Relaxed structures from a DFT study of interstitial H near the interface of HfO2 on GaAs(110)

They can include metastable forms and reference structures, such as a clean host or a free molecule. Learned potentials proposed many of the starting structures, and made any amorphous part.

A periodic cell (As48Ga48H5Hf39O78, charge +1), relaxed in HSE06:
218
Lattice="11.3358 0 0 0 12.0234 0 -0.0142 0.5917 27.5038" pbc="T T T"
Ga 8.238 2.237 0.137
As 1.238 0.099 0.295
As 6.935 4.348 0.26
Ga 2.828 2.042 0.423
As 1.312 4.033 0.418
Ga 8.692 10.352 0.503
Ga 2.666 10.158 0.573
Ga 8.51 6.152 0.653
As 1.304 8.075 0.717
As 7.335 8.3 0.655
Ga 2.63 6.013 0.8
Ga 5.851 0.174 2.194
As 9.825 2.165 2.202
Ga 0.024 0.216 2.409
As 4.298 2.103 2.4
Ga 5.672 4.149 2.401
As 4.312 10.234 2.37
Ga 11.314 4.08 2.464
As 4.33 6.185 2.493
Ga 5.695 8.227 2.507
As 9.962 6.132 2.572
As 9.965 10.24 2.562
Ga 11.261 8.194 2.708
As 7.079 0.161 4.344
Ga 8.515 2.147 4.313
As 1.436 0.204 4.426
Ga 2.925 2.15 4.441
As 1.47 4.141 4.407
As 7.082 4.138 4.414
Ga 2.872 10.233 4.407
Ga 8.472 6.148 4.513
Ga 2.866 6.171 4.487
As 7.102 8.188 4.497
Ga 8.496 10.212 4.513
As 1.481 8.196 4.553
As 9.93 2.175 6.34
Ga 5.69 0.167 6.373
Ga 0.029 4.168 6.399
Ga 5.684 4.162 6.446
As 4.256 10.203 6.431
Ga 0.021 0.182 6.455
As 4.275 2.16 6.472
As 4.282 6.175 6.487
As 9.939 6.172 6.467
Ga 0.019 8.184 6.529
Ga 5.672 8.198 6.483
As 9.949 10.192 6.488
Ga 8.515 2.179 8.358
As 1.459 4.183 8.385
Ga 2.834 10.209 8.448
As 7.118 12.18 8.363
Ga 2.844 2.16 8.473
As 7.091 4.175 8.45
Ga 2.867 6.185 8.501
Ga 8.509 6.182 8.465
As 1.449 8.178 8.511
As 7.096 8.199 8.476
Ga 8.545 10.183 8.504
As 1.408 12.2 8.49
As 9.974 2.203 10.338
Ga 5.675 12.187 10.338
Ga 0.061 4.199 10.371
Ga 5.628 4.174 10.442
As 4.24 2.151 10.485
As 4.263 6.206 10.527
As 9.929 6.171 10.458
Ga 0.052 8.139 10.529
Ga 5.648 8.234 10.46
As 4.201 10.216 10.469
As 9.996 10.156 10.511
Ga 0.017 12.207 10.543
As 7.282 12.182 12.201
Ga 8.489 2.28 12.254
As 1.522 4.172 12.336
As 7.024 4.196 12.445
Ga 8.383 6.215 12.364
As 7.02 8.229 12.467
Ga 8.568 10.117 12.498
Ga 2.735 10.211 12.49
Ga 2.904 2.131 12.58
As 1.457 8.114 12.566
As 1.363 12.232 12.638
Ga 2.97 6.145 12.653
Ga 5.67 12.102 13.918
As 10.014 2.339 14.207
Ga -0.008 4.496 14.158
As 9.674 6.242 14.412
Ga 11.183 8.199 14.411
As 4.149 10.238 14.411
Ga 5.686 4.166 14.53
Ga 5.642 8.257 14.521
As 4.343 2.062 14.561
Ga 11.127 12.231 14.62
As 9.799 10.193 14.68
As 4.29 6.191 14.766
H 8.969 2.389 15.304
O 1.142 5.038 15.46
O 6.466 11.698 15.594
H 6.593 8.481 15.747
O 7.013 4.139 15.97
O 0.409 8.029 16.317
O 0.08 0.745 16.521
Hf 4.358 11.961 16.599
Hf 8.328 5.619 16.737
Hf 1.579 6.274 16.814
O 8.67 7.887 17.215
O 9.051 3.819 17.32
Hf 10.236 9.066 17.318
Hf 7.207 11.612 17.375
O 3.081 1.222 17.477
O 5.859 1.207 17.466
O 6.541 6.312 17.452
O 2.721 10.788 17.487
Hf 10.388 2.337 17.63
Hf 6.921 2.877 17.62
O 3.248 7.52 17.646
O 8.546 1.303 17.714
O 2.901 4.944 17.715
O 5.355 10.533 17.759
O 8.948 10.641 17.79
O 5.099 3.799 17.881
Hf 4.642 5.971 18.01
O 0.266 5.588 18.074
Hf 1.303 12.237 18.062
O 1.084 2.485 18.218
Hf 3.207 3.054 18.384
Hf 3.701 9.335 18.474
O 0.008 10.472 18.695
O 8.731 5.96 18.75
Hf 7.438 7.58 18.931
O 10.825 0.976 19.14
O 10.631 7.978 19.075
O 5.291 7.768 19.244
Hf 9.344 11.702 19.535
O 7.257 11.783 19.484
Hf 10.56 5.966 19.648
O 7.151 3.245 19.66
O 10.434 3.5 19.684
O 2.142 9.128 19.872
O 7.685 9.278 19.908
O 1.925 0.694 20.009
O 4.898 5.252 19.998
O 4.335 2.157 20.057
O 2.249 3.769 20.058
O 4.222 10.379 20.224
Hf 0.722 2.43 20.434
Hf 0.152 9.209 20.384
Hf 6.296 10.501 20.665
O 7.257 6.825 20.833
O 8.916 1.273 20.913
Hf 8.78 3.434 20.897
Hf 5.519 3.479 20.955
O 0.67 6.396 21.069
O 10.109 10.664 21.106
Hf 3.494 0.607 21.249
O 9.409 5.315 21.247
Hf 5.27 6.832 21.251
O 3.294 7.088 21.45
Hf 2.281 5.189 21.56
O 5.422 12.114 21.642
O 10.059 8.087 21.698
Hf 3.123 9.182 21.744
O 5.292 8.845 21.892
O 0.13 1.308 22.135
O 0.908 3.708 22.117
O 7.22 4.342 22.112
O 1.141 8.942 22.237
O 4.105 4.282 22.256
O 7.559 10.902 22.369
O 2.876 1.876 22.599
Hf 8.173 6.283 22.588
O 3.05 11.076 22.576
O 5.924 2.33 22.718
Hf 9.603 0.884 22.756
O 9.314 2.964 22.816
Hf 9.207 9.6 22.765
Hf 0.211 7.27 23.061
O 5.901 6.514 23.182
O 7.746 8.295 23.345
O 1.782 5.902 23.385
Hf 6.244 12.276 23.434
O 9.985 6.097 23.642
Hf 0.953 2.461 23.729
O 10.056 11.206 23.806
Hf 7.564 3.192 23.946
Hf 5.793 8.661 23.923
O 3.53 8.817 23.942
O 7.916 1.153 24.023
Hf 4.224 3.053 23.968
O 10.275 8.639 24.2
O 5.509 10.612 24.307
O 4.564 0.97 24.498
O 7.829 5.288 24.49
Hf 3.364 11.423 24.56
O 1.63 12.469 24.63
O 10.613 1.55 24.731
O 2.417 3.239 24.824
O 4.015 5.043 24.802
O 0.167 4.223 24.873
O 5.93 3.538 25.013
H 9.994 2.185 25.215
Hf 5.824 5.685 25.201
O 0.895 7.293 25.169
Hf 2.039 5.27 25.291
O 0.977 9.889 25.344
Hf 9.81 5.1 25.374
Hf 11.291 11.598 25.423
O 5.683 7.62 25.564
O 8.929 3.27 25.726
Hf 2.574 8.543 25.682
Hf 10.742 8.536 26.108
O 3.415 10.337 26.298
O 3.116 6.769 26.419
O 9.741 6.777 26.573
O 10.017 10.397 26.61
H 3.869 2.609 26.763
H 6.434 8.848 26.955
As 7.047 0.685 27.488

A periodic cell (As48Ga48H5Hf39O78, net moment 1 μB), relaxed in HSE06:
218
Lattice="11.3358 0 0 0 12.0234 0 -0.0142 0.5917 27.5038" pbc="T T T"
Ga 8.559 2.679 0.072
As 1.256 0.104 0.304
As 7.439 0.356 0.342
As 6.856 4.44 0.268
Ga 2.87 2.023 0.437
As 1.415 4.031 0.458
Ga 8.787 10.32 0.51
Ga 8.5 6.203 0.576
As 7.327 8.364 0.642
Ga 2.666 10.152 0.559
As 1.312 8.072 0.715
Ga 2.681 6.033 0.798
Ga 5.855 0.217 2.317
As 9.857 2.114 2.324
Ga 0.071 0.187 2.431
As 4.314 2.131 2.435
Ga 0.008 4.064 2.44
Ga 5.682 4.181 2.417
As 4.333 10.258 2.362
As 9.955 6.108 2.522
As 4.358 6.228 2.517
Ga 5.726 8.263 2.518
As 10.013 10.21 2.598
Ga 11.288 8.145 2.706
As 7.116 0.158 4.425
Ga 8.536 2.15 4.389
As 7.1 4.14 4.428
As 1.481 4.158 4.412
Ga 2.9 10.237 4.409
As 1.466 0.204 4.455
Ga 2.933 2.168 4.462
Ga 8.504 6.141 4.489
Ga 2.889 6.183 4.495
As 7.134 8.187 4.503
Ga 8.529 10.201 4.533
As 1.501 8.2 4.562
Ga 5.695 0.163 6.418
As 9.96 2.179 6.391
Ga 0.053 4.179 6.405
As 4.274 10.192 6.441
Ga 0.044 0.181 6.474
As 4.291 2.165 6.489
Ga 5.705 4.164 6.454
As 4.302 6.175 6.497
As 9.956 6.177 6.46
Ga 0.043 8.185 6.535
Ga 5.698 8.193 6.484
As 9.973 10.192 6.509
Ga 8.531 2.178 8.389
As 1.477 4.186 8.391
As 7.135 12.179 8.392
Ga 2.86 2.162 8.484
As 7.108 4.175 8.459
Ga 2.888 6.186 8.509
Ga 8.528 6.182 8.459
As 1.464 8.175 8.52
As 7.115 8.197 8.479
Ga 2.851 10.203 8.456
Ga 8.561 10.181 8.516
As 1.43 12.198 8.505
As 9.993 2.199 10.356
Ga 0.076 4.198 10.373
Ga 5.641 4.175 10.446
Ga 5.687 12.186 10.361
As 4.253 2.151 10.492
As 4.276 6.206 10.532
As 9.943 6.168 10.453
Ga 0.066 8.136 10.537
Ga 5.661 8.231 10.46
As 4.214 10.213 10.477
As 10.011 10.154 10.518
Ga 0.035 12.202 10.555
As 7.293 12.182 12.216
Ga 8.503 2.279 12.265
As 1.537 4.168 12.331
As 7.037 4.192 12.44
Ga 8.393 6.212 12.357
As 7.035 8.228 12.459
Ga 8.58 10.117 12.502
Ga 2.743 10.202 12.498
Ga 2.914 2.127 12.587
As 1.462 8.108 12.573
As 1.374 12.226 12.647
Ga 2.981 6.142 12.66
Ga 5.676 12.097 13.93
Ga 0.001 4.503 14.146
As 10.03 2.343 14.203
As 9.678 6.24 14.402
Ga 11.181 8.197 14.417
As 4.162 10.226 14.408
Ga 5.694 4.159 14.522
Ga 5.656 8.247 14.512
As 4.35 2.059 14.559
Ga 11.126 12.227 14.625
As 9.798 10.192 14.672
As 4.308 6.183 14.752
H 8.991 2.404 15.302
O 1.169 5.071 15.416
O 6.462 11.679 15.599
H 6.61 8.473 15.731
O 7.013 4.129 15.948
O 0.395 8.031 16.31
O 0.073 0.727 16.502
Hf 4.357 11.94 16.618
Hf 8.32 5.619 16.729
Hf 1.552 6.267 16.824
O 8.653 7.879 17.2
O 9.047 3.821 17.299
Hf 10.221 9.064 17.328
O 6.521 6.298 17.423
Hf 7.223 11.618 17.379
O 3.061 1.204 17.455
O 5.84 1.197 17.462
O 2.718 10.767 17.471
Hf 10.372 2.334 17.63
Hf 6.904 2.869 17.605
O 3.222 7.495 17.616
O 8.512 1.318 17.661
O 2.874 4.932 17.701
O 5.071 3.788 17.841
O 5.354 10.525 17.779
O 8.969 10.662 17.791
O 0.213 5.553 18.032
Hf 4.624 5.948 17.991
Hf 1.282 12.206 18.051
O 1.062 2.471 18.192
Hf 3.181 3.035 18.371
Hf 3.681 9.302 18.465
O 8.7 5.946 18.737
O 0.038 10.428 18.676
Hf 7.407 7.564 18.919
O 10.608 7.943 19.05
O 10.797 0.945 19.112
O 5.265 7.762 19.213
O 7.254 11.792 19.473
O 7.133 3.215 19.636
Hf 10.531 5.934 19.634
Hf 9.323 11.694 19.588
O 10.403 3.472 19.657
O 2.131 9.072 19.848
O 7.67 9.282 19.837
O 1.911 0.687 19.977
O 4.304 2.157 20.021
O 2.221 3.766 20.038
O 4.901 5.246 19.961
O 4.179 10.35 20.202
Hf 0.699 2.421 20.428
Hf 0.146 9.152 20.371
Hf 6.255 10.47 20.608
O 7.237 6.838 20.824
O 8.928 1.252 20.949
Hf 8.755 3.402 20.899
Hf 5.5 3.467 20.935
O 0.65 6.392 21.03
O 10.11 10.599 21.079
Hf 3.468 0.604 21.23
O 9.394 5.287 21.224
Hf 5.248 6.807 21.245
O 3.275 7.071 21.442
Hf 2.242 5.172 21.555
O 5.402 12.106 21.553
O 10.027 8.046 21.679
Hf 3.102 9.163 21.729
O 5.273 8.832 21.863
O 0.144 1.293 22.076
O 0.875 3.698 22.105
O 7.185 4.343 22.072
O 4.083 4.288 22.219
O 1.125 8.917 22.217
O 7.492 10.827 22.308
O 3.046 11.069 22.549
O 2.863 1.876 22.574
Hf 8.176 6.265 22.585
O 5.872 2.314 22.668
Hf 9.179 9.582 22.73
O 9.279 2.986 22.812
Hf 9.644 0.912 22.852
Hf 0.165 7.237 23.059
O 5.843 6.525 23.169
O 7.737 8.268 23.336
Hf 6.223 12.263 23.348
O 1.741 5.888 23.373
O 9.966 6.073 23.641
Hf 0.928 2.42 23.738
O 9.998 11.155 23.792
Hf 4.189 3.046 23.935
Hf 7.533 3.185 23.94
Hf 5.799 8.658 23.895
O 3.523 8.855 23.934
O 7.861 1.127 23.989
O 10.265 8.629 24.163
O 5.531 10.613 24.297
O 4.574 0.947 24.464
O 7.762 5.325 24.456
Hf 3.395 11.374 24.542
O 10.701 1.445 24.598
O 1.707 12.447 24.659
O 2.403 3.215 24.839
O 3.968 5.049 24.755
O 0.155 4.223 24.911
O 5.874 3.545 24.981
Hf 5.781 5.692 25.167
O 0.887 7.291 25.166
Hf 2.003 5.249 25.284
O 0.979 9.89 25.321
Hf 9.759 5.018 25.424
Hf 11.297 11.665 25.372
O 5.677 7.637 25.545
O 8.728 3.289 25.607
Hf 2.557 8.54 25.662
Hf 10.737 8.557 26.06
O 3.427 10.317 26.31
O 3.112 6.768 26.412
O 9.669 6.857 26.515
O 10.026 10.428 26.6
H 3.923 2.548 26.795
H 6.424 8.945 26.942
H 9.882 4.378 27.378

A periodic cell (As48Ga48H5Hf39O78, net moment 1 μB), relaxed in HSE06:
218
Lattice="11.3358 0 0 0 12.0234 0 -0.0142 0.5917 27.5038" pbc="T T T"
As 7.178 0.241 0.078
As 1.233 0.126 0.327
As 7.001 4.318 0.264
Ga 8.549 2.29 0.44
Ga 2.834 2.06 0.453
As 1.319 4.048 0.46
Ga 8.706 10.409 0.526
Ga 8.511 6.178 0.643
Ga 2.665 10.182 0.594
As 1.305 8.095 0.734
As 7.357 8.342 0.672
Ga 2.64 6.03 0.821
Ga 5.902 0.207 2.22
As 4.327 2.122 2.42
Ga 5.711 4.165 2.387
As 4.332 10.265 2.389
Ga 0.072 0.203 2.482
As 9.918 2.161 2.516
Ga 0.021 4.106 2.529
As 4.36 6.207 2.51
Ga 5.714 8.256 2.516
As 9.969 6.14 2.579
As 9.987 10.243 2.592
Ga 11.274 8.195 2.732
As 7.099 0.176 4.4
As 7.098 4.149 4.44
Ga 2.912 10.235 4.435
As 1.488 0.206 4.484
Ga 2.959 2.169 4.462
Ga 8.536 2.157 4.506
As 1.518 4.172 4.459
Ga 2.91 6.195 4.513
Ga 8.49 6.158 4.524
As 7.124 8.203 4.514
Ga 8.519 10.227 4.539
As 1.505 8.208 4.576
Ga 5.709 0.171 6.41
Ga 0.061 4.188 6.436
Ga 0.051 0.189 6.495
As 4.302 2.172 6.501
As 9.97 2.19 6.481
Ga 5.706 4.177 6.465
As 4.312 6.193 6.522
As 9.958 6.184 6.484
Ga 0.042 8.194 6.545
Ga 5.708 8.208 6.506
As 4.284 10.202 6.468
As 9.973 10.203 6.516
As 1.486 4.197 8.419
As 7.14 12.188 8.402
Ga 2.866 2.17 8.492
Ga 8.536 2.187 8.454
As 7.111 4.184 8.477
Ga 2.892 6.199 8.527
Ga 8.532 6.188 8.481
As 1.466 8.186 8.534
As 7.126 8.207 8.502
Ga 2.857 10.211 8.473
Ga 8.57 10.193 8.527
As 1.436 12.205 8.527
As 9.999 2.21 10.415
Ga 0.083 4.207 10.396
Ga 5.692 12.193 10.364
As 4.259 2.159 10.504
Ga 5.644 4.185 10.456
As 9.948 6.176 10.476
Ga 0.069 8.144 10.546
Ga 5.67 8.239 10.477
As 4.221 10.218 10.493
As 10.017 10.164 10.534
As 4.281 6.216 10.554
Ga 0.04 12.21 10.572
As 7.295 12.189 12.228
Ga 8.498 2.287 12.309
As 1.544 4.176 12.354
Ga 8.399 6.22 12.376
As 7.037 4.204 12.456
As 7.04 8.236 12.481
Ga 8.583 10.125 12.512
Ga 2.749 10.204 12.504
Ga 2.922 2.134 12.594
As 1.466 8.114 12.584
Ga 2.985 6.151 12.677
As 1.387 12.23 12.658
Ga 5.673 12.101 13.933
As 10.041 2.344 14.238
Ga 0.008 4.507 14.166
As 9.684 6.244 14.424
Ga 11.186 8.205 14.422
As 4.158 10.231 14.421
Ga 5.693 4.172 14.529
Ga 5.662 8.261 14.532
As 4.353 2.066 14.571
Ga 11.143 12.225 14.623
As 9.805 10.197 14.683
As 4.311 6.196 14.778
H 9.025 2.383 15.363
O 1.17 5.069 15.445
O 6.463 11.685 15.602
H 6.608 8.492 15.759
O 7.016 4.14 15.955
O 0.401 8.045 16.324
O 0.079 0.728 16.51
Hf 4.351 11.948 16.613
Hf 8.324 5.622 16.744
Hf 1.557 6.287 16.83
O 8.66 7.877 17.215
O 9.038 3.821 17.322
Hf 10.219 9.068 17.33
O 6.527 6.306 17.436
Hf 7.206 11.612 17.384
O 3.062 1.215 17.458
O 5.838 1.198 17.467
O 2.713 10.778 17.487
Hf 10.376 2.333 17.61
Hf 6.899 2.87 17.596
O 3.222 7.516 17.632
O 8.521 1.309 17.679
O 2.874 4.951 17.716
O 5.07 3.796 17.846
O 5.345 10.527 17.775
O 8.951 10.652 17.782
Hf 4.623 5.969 17.991
O 0.221 5.589 18.052
Hf 1.292 12.224 18.058
O 1.069 2.489 18.192
Hf 3.178 3.051 18.367
Hf 3.686 9.319 18.481
O 0.007 10.46 18.698
O 8.703 5.952 18.759
Hf 7.405 7.572 18.93
O 10.812 0.97 19.111
O 10.612 7.973 19.074
O 5.265 7.768 19.227
O 7.251 11.782 19.481
O 7.115 3.223 19.622
Hf 9.337 11.701 19.553
O 10.428 3.506 19.654
Hf 10.541 5.968 19.652
O 2.126 9.108 19.871
O 7.675 9.281 19.864
O 1.916 0.698 19.987
O 4.3 2.154 20.021
O 2.231 3.777 20.049
O 4.894 5.258 19.965
O 4.197 10.358 20.223
Hf 0.706 2.436 20.424
Hf 0.14 9.193 20.39
Hf 6.274 10.48 20.642
Hf 8.763 3.431 20.836
O 7.229 6.849 20.835
O 8.928 1.265 20.889
Hf 5.483 3.479 20.913
O 0.652 6.409 21.06
O 10.1 10.648 21.102
Hf 3.472 0.61 21.244
O 9.391 5.315 21.235
Hf 5.24 6.804 21.27
O 3.271 7.084 21.453
Hf 2.239 5.183 21.572
O 5.402 12.106 21.597
O 10.038 8.079 21.7
Hf 3.112 9.177 21.747
O 5.273 8.827 21.89
O 7.178 4.365 22.037
O 0.152 1.295 22.079
O 0.872 3.709 22.113
O 4.089 4.313 22.234
O 1.127 8.944 22.239
O 7.507 10.853 22.337
O 2.862 1.893 22.578
O 5.864 2.331 22.65
Hf 8.16 6.293 22.581
O 3.037 11.08 22.567
O 9.281 2.973 22.722
Hf 9.633 0.9 22.772
Hf 9.181 9.6 22.76
Hf 0.192 7.282 23.08
O 5.871 6.511 23.188
O 7.732 8.282 23.349
O 1.754 5.906 23.394
Hf 6.22 12.267 23.39
O 9.966 6.108 23.647
Hf 0.931 2.425 23.73
Hf 7.506 3.211 23.813
O 10.006 11.187 23.797
O 7.877 1.165 23.934
Hf 4.192 3.063 23.949
Hf 5.782 8.648 23.928
O 3.516 8.847 23.959
O 10.256 8.645 24.197
O 5.514 10.61 24.306
O 4.557 0.966 24.464
O 7.792 5.293 24.463
O 10.651 1.5 24.61
Hf 3.373 11.401 24.562
O 1.672 12.475 24.649
O 2.39 3.248 24.817
O 3.996 5.045 24.815
O 0.143 4.267 24.921
O 5.912 3.533 24.957
Hf 5.817 5.666 25.228
O 0.881 7.318 25.174
H 9.602 2.522 25.265
Hf 2.015 5.275 25.308
O 0.959 9.921 25.342
O 8.927 3.243 25.385
Hf 9.781 5.126 25.383
Hf 11.27 11.682 25.399
O 5.693 7.611 25.57
Hf 2.542 8.562 25.698
Hf 10.729 8.601 26.106
O 3.409 10.347 26.318
O 3.096 6.785 26.429
O 9.718 6.843 26.563
O 10.012 10.459 26.611
H 3.859 2.63 26.779
H 6.448 8.897 26.976

A periodic cell (As48Ga48H5Hf39O78, charge -1), relaxed in HSE06:
218
Lattice="11.3358 0 0 0 12.0234 0 -0.0142 0.5917 27.5038" pbc="T T T"
As 7.235 0.29 0.017
Ga 8.503 2.504 0.111
As 1.269 0.118 0.315
As 6.892 4.407 0.273
Ga 2.884 2.043 0.447
As 1.417 4.047 0.476
Ga 8.729 10.433 0.483
Ga 8.503 6.197 0.594
Ga 2.685 10.167 0.577
As 1.324 8.085 0.724
As 7.362 8.378 0.655
Ga 2.691 6.041 0.813
Ga 5.956 0.238 2.171
As 9.879 2.167 2.33
Ga 0.065 0.231 2.44
As 4.353 2.123 2.427
Ga 5.692 4.188 2.405
As 4.368 10.294 2.36
Ga 0.021 4.08 2.471
As 9.975 6.132 2.534
As 4.38 6.245 2.521
Ga 5.744 8.285 2.507
As 10.003 10.251 2.562
Ga 11.276 8.19 2.702
As 7.124 0.183 4.371
Ga 2.964 2.177 4.447
Ga 8.57 2.163 4.382
As 1.519 4.179 4.419
As 7.12 4.154 4.423
Ga 2.928 10.258 4.395
As 1.488 0.22 4.452
Ga 2.908 6.208 4.494
Ga 8.515 6.162 4.488
As 1.514 8.226 4.548
As 7.152 8.213 4.502
Ga 8.545 10.237 4.512
Ga 5.728 0.18 6.379
As 9.978 2.197 6.399
Ga 0.078 4.192 6.402
Ga 5.726 4.182 6.443
As 4.296 10.213 6.437
Ga 0.067 0.2 6.467
As 4.316 2.179 6.484
As 4.324 6.197 6.499
As 9.978 6.193 6.459
Ga 0.062 8.206 6.524
Ga 5.722 8.215 6.48
As 9.991 10.213 6.499
Ga 8.554 2.192 8.39
As 1.499 4.2 8.395
Ga 2.874 10.219 8.449
As 7.152 12.194 8.379
As 1.45 0.189 8.506
Ga 2.885 2.175 8.476
As 7.128 4.19 8.457
Ga 2.909 6.202 8.505
Ga 8.552 6.196 8.456
As 1.483 8.191 8.517
As 7.138 8.213 8.48
Ga 8.585 10.2 8.506
As 10.011 2.211 10.365
Ga 0.098 4.208 10.374
Ga 5.663 4.187 10.443
Ga 5.709 12.197 10.351
As 4.274 2.163 10.491
As 4.295 6.218 10.535
As 9.964 6.18 10.457
Ga 0.087 8.149 10.534
Ga 5.684 8.243 10.458
As 4.233 10.224 10.477
As 10.031 10.168 10.518
Ga 0.058 12.214 10.555
As 7.309 12.191 12.218
Ga 8.522 2.287 12.272
As 1.556 4.178 12.336
As 7.055 4.201 12.444
Ga 8.414 6.22 12.361
As 7.055 8.238 12.461
Ga 8.601 10.128 12.502
Ga 2.763 10.211 12.497
Ga 2.935 2.135 12.585
As 1.478 8.117 12.579
Ga 3.001 6.152 12.662
As 1.392 12.235 12.652
Ga 5.694 12.104 13.937
As 10.049 2.351 14.213
Ga 0.021 4.511 14.153
As 9.691 6.243 14.413
Ga 11.196 8.202 14.426
As 4.179 10.232 14.41
Ga 5.711 4.165 14.527
Ga 5.675 8.253 14.513
As 4.365 2.064 14.563
Ga 11.143 12.233 14.633
As 9.814 10.197 14.679
As 4.326 6.19 14.757
H 9.014 2.413 15.317
O 1.188 5.085 15.422
O 6.478 11.687 15.606
H 6.631 8.48 15.73
O 7.024 4.131 15.955
O 0.4 8.037 16.324
O 0.079 0.728 16.512
Hf 4.359 11.942 16.624
Hf 8.327 5.624 16.745
Hf 1.554 6.272 16.842
O 8.657 7.875 17.215
O 9.05 3.821 17.312
Hf 10.223 9.063 17.346
O 6.526 6.297 17.43
Hf 7.222 11.617 17.394
O 3.062 1.206 17.459
O 5.84 1.197 17.472
O 2.721 10.768 17.482
Hf 10.375 2.335 17.647
Hf 6.905 2.87 17.613
O 3.222 7.497 17.625
O 8.513 1.318 17.673
O 2.874 4.936 17.718
O 5.07 3.788 17.838
O 5.353 10.524 17.775
O 8.969 10.662 17.797
O 0.204 5.553 18.036
Hf 4.628 5.95 18.003
Hf 1.286 12.205 18.064
O 1.066 2.473 18.203
Hf 3.183 3.035 18.385
Hf 3.685 9.303 18.48
O 0.036 10.426 18.689
O 8.699 5.942 18.752
Hf 7.403 7.558 18.941
O 10.802 0.942 19.121
O 10.608 7.941 19.065
O 5.266 7.758 19.218
O 7.252 11.784 19.486
O 7.131 3.213 19.641
Hf 10.533 5.932 19.649
Hf 9.325 11.692 19.599
O 10.408 3.472 19.665
O 7.673 9.28 19.845
O 2.131 9.077 19.859
O 1.919 0.689 19.984
O 4.308 2.157 20.024
O 4.917 5.244 19.963
O 2.225 3.768 20.052
O 4.191 10.34 20.213
Hf 0.704 2.421 20.445
Hf 0.146 9.147 20.393
Hf 6.262 10.464 20.638
O 7.235 6.838 20.842
O 8.932 1.249 20.946
Hf 8.756 3.405 20.906
Hf 5.503 3.465 20.949
O 0.649 6.396 21.037
O 10.109 10.597 21.091
Hf 3.47 0.609 21.248
O 9.394 5.289 21.235
Hf 5.247 6.79 21.273
O 3.273 7.067 21.441
Hf 2.233 5.176 21.573
O 5.401 12.099 21.575
O 10.027 8.046 21.698
Hf 3.103 9.158 21.745
O 5.274 8.819 21.875
O 0.146 1.294 22.083
O 0.862 3.704 22.113
O 7.185 4.344 22.076
O 4.088 4.307 22.224
O 1.126 8.909 22.23
O 7.49 10.821 22.326
O 2.855 1.894 22.567
Hf 8.178 6.264 22.613
O 3.035 11.069 22.553
O 5.856 2.314 22.669
O 9.281 2.983 22.806
Hf 9.177 9.579 22.753
Hf 9.642 0.907 22.855
Hf 0.153 7.233 23.093
O 5.838 6.522 23.189
O 1.736 5.887 23.389
O 7.734 8.265 23.354
Hf 6.21 12.264 23.377
O 9.962 6.066 23.664
Hf 0.913 2.427 23.755
O 9.998 11.155 23.799
Hf 4.185 3.056 23.944
Hf 7.537 3.186 23.949
Hf 5.79 8.649 23.915
O 3.517 8.841 23.939
O 7.862 1.128 23.965
O 10.262 8.629 24.185
O 5.509 10.606 24.294
O 4.55 0.951 24.456
O 7.753 5.329 24.474
O 10.688 1.444 24.602
Hf 3.377 11.377 24.554
O 1.698 12.462 24.659
O 2.396 3.221 24.838
O 3.966 5.049 24.777
O 0.149 4.219 24.929
O 5.871 3.542 24.979
Hf 5.783 5.683 25.207
O 0.884 7.297 25.18
Hf 1.998 5.25 25.307
O 0.98 9.901 25.321
Hf 11.29 11.668 25.391
Hf 9.746 4.987 25.477
O 8.724 3.269 25.585
O 5.676 7.632 25.564
Hf 2.55 8.544 25.677
Hf 10.729 8.567 26.091
O 3.426 10.321 26.313
O 3.113 6.774 26.421
O 9.675 6.861 26.535
O 10.031 10.438 26.607
H 3.917 2.592 26.785
H 6.431 8.932 26.974
H 9.845 4.311 27.372
